rev-vdW-DF2 with HSE06 band edges predicts that a Hf atom occupying a Si lattice site (Hf_Si) in 4H-SiC (substitutional 2a site bonded to 4 C, mean bond length at the site 1.88 Å, atoms exchanged with the pure elemental phases) (remark: not checked against measurements) has a formation energy for EF in the middle of the band gap of 1.83 eV and a preferred defect charge q with the electron chemical potential at mid-gap of 0.00 e.

rev-vdW-DF2 with HSE06 band edges predicts that the Fe interstitial (Fe_i) in c-BP (Δμi = 0 for all elements, relative to the elemental phases) (remark: a lower state may be missing; not checked against measurements) has a formation energy for EF in the middle of the band gap of 3.14 eV and a preferred defect charge q with the electron chemical potential at mid-gap of 0.00 e.

rev-vdW-DF2 with HSE06 band edges gives the Pd interstitial (Pd_i) in α-Si3N4 (Δμi = 0 for all elements, relative to the elemental phases) (remark: a lower state may be missing; not checked against measurements) a formation energy for EF in the middle of the band gap of 2.49 eV and a preferred defect charge q with the electron chemical potential at mid-gap of 0.00 e.

HSE06 hybrid DFT predicts that the Ru interstitial (Ru_i) in B-Ta2O5 (Δμi = 0 for all elements, relative to the elemental phases) (remark: a lower state may be missing; a hybrid suits this metal reservoir poorly; not checked against measurements) has a formation energy for EF in the middle of the band gap of -0.15 eV, a preferred defect charge q with the electron chemical potential at mid-gap of 2 e, a formation energy in the +5 charge state with the Fermi level at the valence band maximum of -10.57 eV, a formation energy in the +4 charge state with the Fermi level at the valence band maximum of -9.16 eV, a formation energy in the +3 charge state with the Fermi level at the valence band maximum of -7.17 eV and a formation energy in the +2 charge state with the Fermi level at the valence band maximum of -4.91 eV.

r2SCAN with HSE06 band edges gives interstitial Li in diamond-cubic Ge [Fd-3m] (with the pure elements as reservoirs) (remark: an unsure finite-size correction; a lower state may be missing; not checked against measurements) a formation energy for EF in the middle of the band gap of 0.02 eV and a preferred defect charge q with the electron chemical potential at mid-gap of 1 e.

rev-vdW-DF2 with HSE06 band edges gives Gd on Si's site in GeSi3 [P-4m2] (an ordered alloy, on the 2g site with 2 Si + 2 Ge neighbours at a mean 2.38 Å, with the pure elements as reservoirs) (remark: not converged with the cell's size; the guest's 4f shell is frozen; not checked against measurements) a formation energy for EF in the middle of the band gap of 1.98 eV and a preferred defect charge q with the electron chemical potential at mid-gap of -1 e.

r2SCAN+rVV10 with HSE06 band edges gives a Sc atom occupying a W lattice site (Sc_W) in 2H-WSe2 [P6_3/mmc, No. 194] (Δμi = 0 for all elements, relative to the elemental phases) (remark: not checked against measurements) a formation energy for EF in the middle of the band gap of -1.03 eV and a preferred defect charge q with the electron chemical potential at mid-gap of -1 e.

r2SCAN with HSE06 band edges gives the Ar interstitial (Ar_i) in sinoite (Si2ON2) (Δμi = 0 for all elements, relative to the elemental phases) (remark: a lower state may be missing; not checked against measurements) a formation energy for EF in the middle of the band gap of 2.44 eV.

rev-vdW-DF2 with HSE06 band edges gives a Cl atom occupying an O lattice site (Cl_O) in rhombohedral LaAlO3 [R-3c, No. 167] (Δμi = 0 for all elements, relative to the elemental phases) (remark: not converged with the cell's size; not checked against measurements) a formation energy for EF in the middle of the band gap of 4.35 eV and a preferred defect charge q with the electron chemical potential at mid-gap of 1 e.

r2SCAN with HSE06 band edges gives the Cu interstitial (Cu_i) in wurtzite BeO [P6_3mc, No. 186] (Δμi = 0 for all elements, relative to the elemental phases) (remark: a lower state may be missing; not checked against measurements) a formation energy for EF in the middle of the band gap of 8.16 eV and a preferred defect charge q with the electron chemical potential at mid-gap of 1 e.

rev-vdW-DF2 with HSE06 band edges gives Ag on La's site in hexagonal La2O3 [P-3m1] (with the pure elements as reservoirs) (remark: not checked against measurements) a formation energy for EF in the middle of the band gap of 7.48 eV and a preferred defect charge q with the electron chemical potential at mid-gap of -2 e.

HSE06 hybrid DFT gives the O interstitial (O_i) in GaP (gallium phosphide) (Δμi = 0 for all elements, relative to the elemental phases) (remark: a lower state may be missing; not checked against measurements) a formation energy for EF in the middle of the band gap of -1.12 eV, a preferred defect charge q with the electron chemical potential at mid-gap of 0.00 e, a formation energy in the 0 charge state with the Fermi level at the valence band maximum of -1.12 eV and a formation energy in the -2 charge state with the Fermi level at the valence band maximum of 3.01 eV.